SevenNet-0 (machine-learned potential) run on Ca₂TiPt₃Si₄ (P4̄m2), neutral calcium monovacancy (VCa), 30-atom cell, from the pure elements finished: ΔEf = 2.89 eV
DFT-HSE06 run on ordered In₀.₅Ga₀.₅Sb (Pmn2₁) finished: calculated minimum vertical band gap = 0.388 eV; vs expt.: In0.5Ga0.5Sb (alloy, F-43m): band gap = 0.43 eV